TASK predicts that an N dangling bond (backed by three Ga) near the interface of Al2O3 on GaN(0001) (1.2 Å into the GaN from interface 2, the N face, (000-1), of GaN against Al2O3) (remark: one site in one model; the same calculation in HSE06 failed its lab check on Si and SiC) has a Fermi level position above the GaN VBM where the stable charge state changes between 0 and -1 of 0.70 eV.
DD-r2SCAN gives an As substitutional on Si in β-Si3N4 (M_tot = 1 μ_B at q = -4, M_tot = 0 μ_B at q = -5) (remark: it has rearranged away from the named sites; one charge is never the lowest (negative U); an unsure charge correction; such values missed their lab check) a Franck–Condon relaxation energy in charge state -4 after a vertical transition from charge state -5 of 0.90 eV, a Huang–Rhys factor in charge state -4, starting from the geometry of charge state -5 of 23, a ħΩ (charge -4, -4/-5 configuration coordinate) of 33 meV, a Franck–Condon relaxation energy in charge state -5 after a vertical transition from charge state -4 of 1.39 eV, a Huang–Rhys factor in charge state -5, starting from the geometry of charge state -4 of 27 and a ħΩ (charge -5, -4/-5 configuration coordinate) of 47 meV.
PBE0-D3(BJ) predicts that gaseous ZrCp(NEtMe)3 has a shortest Zr-C bond in the coordination sphere of the central atom of 2.538 angstrom, a maximum Zr-C distance between the central atom and its ligands of 2.584 angstrom, a shortest Zr-N bond in the coordination sphere of the central atom of 2.050 angstrom, a maximum Zr-N distance between the central atom and its ligands of 2.071 angstrom, an IAO charge on the central Zr of 1.36 e and a q_Bader(Zr), central atom of 2.32 e.
one-shot HSE06 on r2SCAN+rVV10 orbitals and geometries gives a polar o-phase (Pca21) HfO2 (101) film with 6 layers of metal ions and vacuum on both sides (polar axis along c, 1×2 supercell, 1 O²⁻ transferred from the negative to the positive surface per 73 Å²) (remark: not checked against measurements) a surface formation energy (mean of both faces) of 1.73 J/m2, a total energy relative to the bulk m-phase (P21/c) of 726.6 meV per cation, a total energy of the corresponding bulk phase relative to the bulk m-phase (P21/c) of 71.9 meV per cation, a formation energy per surface charge pair, referenced to the bare film (negative values are favorable) of -1.852 eV and an ionisation energy minus that of the adsorbate-free film (taken from the bulk valence band edge, mean of both sides) of 0.14 eV.